Computed values

crystal  space group  system  theory  remark  result
TiSiO$_4$  P2/c  16 GPa  rVV10  doubtful  hole conductivity effective mass (directional harmonic mean) 1.553 m0
ordered Sn$_{0.25}$Si$_{0.75}$O$_2$  P$\bar{4}$m2  -  r2SCAN  doubtful  hole conductivity effective mass (directional harmonic mean) 2.342 m0
MgGe$_2$ZrO$_5$  P3m1  +1.5% (0001) biaxial strain, out-of-plane dimension fixed  rVV10  -  hole conductivity effective mass (directional harmonic mean) 4.470 m0; strain energy 5.489 meV/atom; mean in-plane stress σ$_∥$ (positive = tensile) 3.686 GPa
Tl$_2$Y$_2$S$_3$O  Pm  (001) plane strained biaxially by +2%  PBE  -  hole conductivity effective mass (directional harmonic mean) 0.461 m0; strain energy 6.329 meV/atom; mean in-plane stress σ$_∥$ (positive = tensile) 1.970 GPa
Mg$_6$SSe$_5$  R3  -  optB88-vdW  -  hole conductivity effective mass (directional harmonic mean) 0.665 m0
GaAlO3  R-3  +1.2% uniaxial strain along [0001]  PBE  -  hole conductivity effective mass (directional harmonic mean) 1.696 m0; strain energy 1.269 meV/atom; stress along the uniaxial loading direction (positive for tension) 3.942 GPa
ordered Ga$_{0.4}$Al$_{0.6}$As  I$\bar{4}$m2  (001) plane strained biaxially by -0.8%  r2SCAN+D3(BJ)  -  hole conductivity effective mass (directional harmonic mean) 0.225 m0; strain energy 1.168 meV/atom; mean in-plane stress σ$_∥$ (positive = tensile) -1.011 GPa
Sr$_3$HfTi$_2$O$_9$  P4/mmm  5 GPa  PBEsol  -  hole conductivity effective mass (directional harmonic mean) 1.214 m0
PbZnSSe  P3m1  -1.5% uniaxial strain along [1-100]  vdW-DF2  doubtful: the gap is so narrow that the bands may be inverted  hole conductivity effective mass (directional harmonic mean) 0.334 m0
h-BN  -  (0001) plane strained biaxially by +2%  non-SCC DFTB+LJ (tight binding)  doubtful  hole conductivity effective mass (directional harmonic mean) 1.033 m0
K$_4$InTaCl$_{12}$  R$\bar{3}$m  -  PBEsol  doubtful  hole conductivity effective mass (directional harmonic mean) 2.339 m0
InGa$_2$AlP$_4$  Pm  -  PBE  -  hole conductivity effective mass (directional harmonic mean) 0.265 m0
BaSrPb2O6  Imm2  -  WC  -  hole conductivity effective mass (directional harmonic mean) 2.159 m0
NaOH  Pbcm  -  PBEsol  doubtful  hole conductivity effective mass (directional harmonic mean) 1.346 m0
ordered Hf$_{0.5}$Ti$_{0.5}$O$_2$  P$\bar{4}$m2  12 GPa  LDA  -  hole conductivity effective mass (directional harmonic mean) 1.288 m0
Ga4Se3S  P3m1  -  rev-vdW-DF2  -  hole conductivity effective mass (directional harmonic mean) 0.233 m0
Pb$_2$WTeO$_8$  I$\bar{4}$  cell parameters taken from Ba$_2$WTeO$_8$  r2SCAN  -  hole conductivity effective mass (directional harmonic mean) 1.745 m0
Cd$_2$ZnS$_3$  P3m1  -  LDA (VWN)  -  hole conductivity effective mass (directional harmonic mean) 0.291 m0
ordered W$_{0.5}$Mo$_{0.5}$Te$_2$  P$\bar{3}$m1  (0001) plane strained biaxially by -0.75%  rev-vdW-DF2  -  hole conductivity effective mass (directional harmonic mean) 0.579 m0; strain energy 1.459 meV/atom; mean in-plane stress σ$_∥$ (positive = tensile) -1.179 GPa
SnS  -  freestanding sheet  r2SCAN  doubtful: it relaxed to a cell whose proportions differ from the given one's by over 8%  hole conductivity effective mass (directional harmonic mean) 0.907 m0
In2Ga4AlP7  Imm2  -  PBE  -  hole conductivity effective mass (directional harmonic mean) 0.245 m0
ordered AlAs$_{0.875}$Sb$_{0.125}$  Pm  uniaxial [010] strain of +1.2%  TPSS  -  hole conductivity effective mass (directional harmonic mean) 0.316 m0
Hf$_4$S$_5$TeSe$_2$  Cm  -  r2SCAN  -  hole conductivity effective mass (directional harmonic mean) 0.420 m0
SnSi4C5  Imm2  +0.5% biaxial strain in the (001) plane  GFN1-xTB (tight binding)  doubtful  hole conductivity effective mass (directional harmonic mean) 0.822 m0